Computed values

Crystal & Symmetry & System & Functional & Remark & Result \\
\hline
BAs(111) surface & #216 & 19.3 Å slab, cut between atomic planes 2.07 Å apart, with B outermost on one side and As on the other, reconstructed in a cell of 3.38 × 5.86 Å, on the side cut with B outermost, for the B atom 0.66 Å below the outermost atom & r²SCAN & may depend on the slab's thickness & q_Bader 0.08 e; d_min(B-B) 1.639 angstrom \\
TiSi(100) surface & #62 & FeB-type structure, axes b < c < a, 19.5 Å slab, with a stepped cut in a cell of 4.99 × 7.26 Å, on one of the slab's two faces, for the outermost Ti atom & r²SCAN & r2SCAN probably overstates the clean faces' magnetism & q_Bader 1.08 e; shortest titanium-silicon distance 2.523 angstrom; local magnetic moment 0.69 μB \\
AlP & F-43m & (100) surface, 19.2 Å slab, with a stepped cut in a cell of 5.47 × 5.47 Å, for the outermost Al atom & r²SCAN & may depend on the slab's thickness & q_Bader 1.87 e; shortest aluminum-phosphorus distance 2.186 angstrom \\
AlN(111) surface & #216 & 20.2 Å slab, with a stepped cut in a cell of 6.18 × 6.18 Å at 60°, on one of the slab's two faces, for the Al atom 1.24 Å below the outermost atom & r²SCAN & may depend on the slab's thickness & q_Bader 2.42 e; shortest aluminum-nitrogen distance 1.949 angstrom \\
WC(01-12) surface & #187 & WC-type structure, 16.1 Å slab, with a stepped cut in a cell of 5.79 × 5.82 Å, on one of the slab's two faces, for the C atom 1.48 Å below the outermost atom & r²SCAN & r2SCAN probably overstates the clean faces' magnetism & q_Bader -1.44 e; shortest carbon-tungsten distance 2.107 angstrom \\